α-cristobalite SiO$_{2}$(101) with 4.9 ≡Si–OH per nm² and 0.6 added HCl per nm², recoil ejection of SiCl from the surface, one run with SiCl recoiling as a unit at an initial 41.5 eV along the outward normal, bound to the surface by 3 Si–O bonds, its Si starting 3.51 Å below the uppermost atom, 1.63 nm² supercell at 0 K / r2SCAN molecular dynamics / vertical displacement of SiCl at 39.09 fs: 3.56 Å / vertical displacement of SiCl at 45.03 fs: 4.01 Å / vertical displacement of SiCl at 52.24 fs: 4.54 Å / vertical displacement of SiCl at 58.61 fs: 5.00 Å / vertical displacement of SiCl at 66.24 fs: 5.55 Å / vertical displacement of SiCl at 72.92 fs: 6.02 Å